PET-OMAD-S (machine-learned potential) gives ZrSn2PtS8 in C2/m a Voigt–Reuss–Hill shear modulus of 23.36 GPa, a VRH-averaged elastic modulus E of 58.11 GPa, a ν_VRH of 0.244, a longitudinal sound velocity vl (polycrystalline) of 3.757 km/s, a transverse wave speed cT in a polycrystalline solid of 2.187 km/s and a Debye characteristic temperature from elastic data of 257.4 K. DFT-PBE predicts that Be4MnZn in F-43m has a V/N of 9.5 Å³/atom. When NaSn2 (phase not stated) is measured, the formation enthalpy is -20 kcal/mol (298 K). DFT-PBEsol gives NaSn2 in Fd-3m a ΔEf of 0.02 eV per atom. EAM (force field) gives TiAgAl in P3m1 (remark: without LO-TO splitting) a highest Γ-point phonon frequency of 244 cm⁻¹. LDA (VWN) predicts that GdCo3B2 in P6/mmm (under uniaxial strain of -1.5% in the [0001] direction) has a theoretical Eg of 0.00 eV. DFT (LDA) gives In2PAs in P-4m2 (under uniaxial strain of +3% in the [001] direction) a V/N of 26.5 Å³/atom. mBJ predicts that LiNbO2 in P6_3/mmc has a hole conductivity effective mass (directional harmonic mean) of 0.785 mₑ. PET-MAD-S 1.6 (machine-learned potential) predicts that SrCuSb in P6_3/mmc ((0001) in-plane biaxial strain of +2%) has a V/N of 26.8 Å³/atom. Measurements on In2O3 (cubic, Ia-3) find a band gap of 2.8 eV. DFT-PBE predicts that In2O3 in Pnma (remark: doubtful: the gap is so narrow that the bands may be crossed or inverted) has a theoretical Eg of 0.12 eV. When Zn0.8Mg0.2O (alloy, wurtzite, P63mc) is measured, the optical gap is 3.75 eV (film, 300 K, nominal composition, Mg fraction 0.1725 by EDX, Tauc plot of absorption). DFT-r2SCAN predicts that MgZn4O5 in I-4m2 (-2.25% [001] uniaxial strain, lateral dimensions fixed) has a theoretical Eg of 1.61 eV. DFT-PBEsol gives Mn3CuF8 in P2/m a largest on-site spin moment of 4.098 μB. DFT-PBEsol gives β-CuCNS in P6_3mc a ΔEf of 0.14 eV per atom. revPBE gives Ba2SnTiO6 in Fm-3m a theoretical Eg of 2.45 eV. PBE0@PBE predicts that KPO3 in R3m (at 2 GPa) has a theoretical lowest direct band-gap energy E_dir of 6.052 eV. DFT-r2SCAN predicts that NbTiMoN3 in Amm2 ((001) in-plane biaxial strain of -0.8%) has an electronic DOS in a window of about ±0.2 eV centered on the Fermi energy of 0.108 states/eV per atom, a total energy per atom referenced to zero strain of 3.488 meV/atom and an average in-plane stress (σxx + σyy)/2 (tensile > 0) of -6.474 GPa. DFT-PBEsol predicts that RuPdPt2Ge4 in Pm has an electronic DOS in a window of about ±0.2 eV centered on the Fermi energy of 0.251 states/eV per atom.